{"formula": "cubic AlAs", "sg": "No. 216", "case": "arsenic recoil atom, coordination 4 Al, 144-atom box, 0 K, recoil angle ≈3° to [-1-1-1] and 3° to a PKA-to-neighbor bond vector, impact parameter b = 0.1 Å for Al 2.5 Å ahead", "xc": "r2SCAN molecular dynamics", "remark": "not checked against measurements; from the kinematics of one head-on collision with a free atom", "lowest Xe ion impact energy that can deliver the threshold recoil for any residual damage [eV]": 12.3, "E_min of electrons to transfer Ed (any surviving defect) [keV]": 301}